With r2SCAN, we obtain for CsSc6Se8 in P2/m a bulk modulus B_0 of 41 GPa.
With r2SCAN, we obtain for MnCo2Sn3 in Cmmm a bulk modulus B_0 of 98 GPa.
Calculations on K4Cu3NiS5 in Pm with r2SCAN yield a bulk modulus B_0 of 20 GPa.
Calculations on RbInMo8O16 in P-1 with r2SCAN yield a bulk modulus B_0 of 83 GPa.